When S on P's site next to a vacancy of Ga in zinc-blende GaP in F-43m (charge -1, spin 1/2, about Cs symmetry, nucleus: P with 4 Ga at 2.36 to 2.38 Å, 3.97 Å from the atom with the most spin, mean of 2 alike) is calculated with r2SCAN on HSE06 geometries (remark: the isotropic part lacks core polarization), the ³¹P Fermi contact hyperfine constant is 18.6 MHz and the b(³¹P) (A∥ = a + 2b) is 8.75 MHz.